Computed values

Formula  Symmetry  Case  Theory  Result  lab value
KMnHTe  P3m1, no. 156  -  r2SCAN+rVV10  mass per unit volume 3.60 g/cm^3; signed distance to the hull of all other phases (positive above) 88 meV/atom; atomisation energy per atom 2.91 eV per atom  -
SrZnO$_2$  I$\bar{4}$m2, no. 119  -  DFT (r2SCAN)  mass per unit volume 5.82 g/cm^3; signed distance to the hull of all other phases (positive above) 173 meV/atom; atomisation energy per atom 4.39 eV per atom  -
GdFeNi$_2$  Cm, no. 8  -  DFT (r2SCAN)  mass per unit volume 9.21 g/cm^3; signed distance to the hull of all other phases (positive above) 17 meV/atom; atomisation energy per atom 4.73 eV per atom; DOS at the Fermi level 0.70 per eV per atom  -
MgPtSn  F$\bar{4}$3m, no. 216  -  DFT-PBEsol  mass per unit volume 9.07 g/cm^3; DOS at the Fermi level 0.43 per eV per atom  -
LiAl$_5$S$_8$  F$\bar{4}$3m, no. 216  -  DFT (r2SCAN)  mass per unit volume 2.64 g/cm^3; signed distance to the hull of all other phases (positive above) 5 meV/atom; atomisation energy per atom 4.39 eV per atom  Li0.5Al2.5S4 (alloy, spinel, Fd-3m): density = 2.65 g/cm³ (X-ray density)
Na$_4$WO$_5$  P$\bar{1}$, no. 2  -  DFT (r2SCAN)  mass per unit volume 5.01 g/cm^3; signed distance to the hull of all other phases (positive above) -138 meV/atom; atomisation energy per atom 4.83 eV per atom  -
TlPbTa$_2$O$_5$F$_3$  P2$_1$/c, no. 14  -  DFT (r2SCAN)  mass per unit volume 8.27 g/cm^3; signed distance to the hull of all other phases (positive above) 65 meV/atom; atomisation energy per atom 5.83 eV per atom  -
P4S6  F-43m  -  r2SCAN+rVV10  mass per unit volume 2.03 g/cm^3; signed distance to the hull of all other phases (positive above) 87 meV/atom; atomisation energy per atom 3.39 eV per atom  -
GeTe$_2$O$_8$  C2/m, no. 12  -  vdW-DF3-opt2  mass per unit volume 5.33 g/cm^3; signed distance to the hull of all other phases (positive above) 219 meV/atom  -
Ge2SbAsSe2  P3m1  -  DFT (r2SCAN)  mass per unit volume 5.41 g/cm^3; signed distance to the hull of all other phases (positive above) 70 meV/atom; atomisation energy per atom 3.16 eV per atom; DOS at the Fermi level 0.05 per eV per atom  -
AlSiCN  Pmn2$_1$, no. 31  -  r2SCAN+rVV10  mass per unit volume 3.25 g/cm^3; atomisation energy per atom 6.21 eV per atom  -
MgSc3Ti9N14  R3  -  DFT (r2SCAN)  mass per unit volume 4.76 g/cm^3; signed distance to the hull of all other phases (positive above) 21 meV/atom; atomisation energy per atom 6.43 eV per atom; DOS at the Fermi level 0.26 per eV per atom  -
Hf$_3$ON  Fddd, no. 70  -  DFT-PBEsol  mass per unit volume 13.84 g/cm^3; signed distance to the hull of all other phases (positive above) 150 meV/atom; DOS at the Fermi level 0.43 per eV per atom  -
HfTiVO6  P42nm  -  r2SCAN+U  mass per unit volume 6.31 g/cm^3; signed distance to the hull of all other phases (positive above) 55 meV/atom  -
ReRuOsB$_6$  Amm2, no. 38  -  DFT (r2SCAN)  mass per unit volume 11.16 g/cm^3; signed distance to the hull of all other phases (positive above) -1 meV/atom; atomisation energy per atom 6.92 eV per atom; DOS at the Fermi level 0.19 per eV per atom  -
LiSrBeSi  Cmcm, no. 63  -  r2SCAN+rVV10  mass per unit volume 2.62 g/cm^3; signed distance to the hull of all other phases (positive above) 261 meV/atom; atomisation energy per atom 3.13 eV per atom; DOS at the Fermi level 0.43 per eV per atom  -
As2Te3  P63/mmc  no spin  rev-vdW-DF2  mass per unit volume 6.26 g/cm^3; DOS at the Fermi level 0.001 per eV per atom  As2Te3 (monoclinic, C2/m): density = 6.25 g/cm³
Co$_2$AlRh$_3$S$_8$  R3m, no. 160  -  r2SCAN+rVV10  mass per unit volume 5.08 g/cm^3; signed distance to the hull of all other phases (positive above) 50 meV/atom; atomisation energy per atom 4.68 eV per atom  -
Cu2In2Te3I2  C2  -  r2SCAN+rVV10  mass per unit volume 5.70 g/cm^3; atomisation energy per atom 3.01 eV per atom  -
Cu6GeAs  Fm-3m  -  DFT (r2SCAN)  mass per unit volume 8.71 g/cm^3; signed distance to the hull of all other phases (positive above) 61 meV/atom; atomisation energy per atom 3.72 eV per atom; DOS at the Fermi level 0.30 per eV per atom  -
MnIrP$_8$  P$\bar{1}$, no. 2  -  DFT-PBEsol  mass per unit volume 5.60 g/cm^3; signed distance to the hull of all other phases (positive above) 56 meV/atom  -
BeZn$_3$Al$_4$Sb$_4$Te$_4$  R3m, no. 160  -  r2SCAN+rVV10  mass per unit volume 4.86 g/cm^3; signed distance to the hull of all other phases (positive above) 25 meV/atom; atomisation energy per atom 3.17 eV per atom  -
Th2S3-type Ti$_2$O$_3$  -  -  r2SCAN+U  mass per unit volume 5.09 g/cm^3; signed distance to the hull of all other phases (positive above) 88 meV/atom  Ti2O3 (corundum type, R-3c): density = 4486 kg/m³
Zn3AsP  Pmm2  -  r2SCAN+rVV10  mass per unit volume 5.37 g/cm^3; signed distance to the hull of all other phases (positive above) 59 meV/atom; atomisation energy per atom 2.50 eV per atom; DOS at the Fermi level 0.07 per eV per atom  -
CaSnO3  R-3  -  DFT (r2SCAN)  mass per unit volume 5.14 g/cm^3; signed distance to the hull of all other phases (positive above) 13 meV/atom; atomisation energy per atom 5.26 eV per atom  CaSnO3 (perovskite type, Pnma): density = 5.572 g/cm³ (X-ray cell volume)
LiMo$_3$N$_4$  Pc, no. 7  -  DFT (r2SCAN)  mass per unit volume 7.51 g/cm^3; signed distance to the hull of all other phases (positive above) 25 meV/atom; atomisation energy per atom 5.41 eV per atom  -
Ga3AlSb4  I-42m  -  r2SCAN+rVV10  mass per unit volume 5.24 g/cm^3; signed distance to the hull of all other phases (positive above) 2 meV/atom; atomisation energy per atom 3.21 eV per atom  -
ordered Cs$_{0.5}$Rb$_{0.5}$CdAlTe$_3$  C2/c, no. 15  -  DFT (r2SCAN)  mass per unit volume 4.59 g/cm^3; signed distance to the hull of all other phases (positive above) 8 meV/atom; atomisation energy per atom 2.88 eV per atom  -
Mg$_2$Nb$_2$Ag$_5$In  P4mm, no. 99  -  DFT-PBEsol  mass per unit volume 8.26 g/cm^3; DOS at the Fermi level 0.51 per eV per atom  -
Ba3Sb  C2/m  -  r2SCAN+rVV10  mass per unit volume 4.45 g/cm^3; signed distance to the hull of all other phases (positive above) 36 meV/atom; atomisation energy per atom 3.17 eV per atom; DOS at the Fermi level 0.35 per eV per atom  -
NaCa$_2$ScO$_4$  Cmmm, no. 65  -  DFT (r2SCAN)  mass per unit volume 3.45 g/cm^3; signed distance to the hull of all other phases (positive above) 9 meV/atom; atomisation energy per atom 5.74 eV per atom  -
LaS  P6$_3$/mmc, no. 194  -  DFT (r2SCAN)  mass per unit volume 5.41 g/cm^3; signed distance to the hull of all other phases (positive above) 193 meV/atom; atomisation energy per atom 5.69 eV per atom; DOS at the Fermi level 0.56 per eV per atom  LaS (Fm-3m): density = 5660 kg/m³, cohesive energy = 281.16 kcal/mol